AM05 run on Sn3In3Ni2Sr2 in C2 (remark: doubtful: it includes the strain energy of another functional's geometry) finished: ΔH_mix relative to SrNiSn3 (I4mm) and SrNiIn3 (I4mm) = -15.56 meV per atom